DFT results

* La₂YGa₆ (R3̄m): AM05 (remark: doubtful: it includes the strain energy of another functional's geometry) formation energy referenced to the P6/mmm phases of LaGa₂ and YGa₂ 8.981 meV atom⁻¹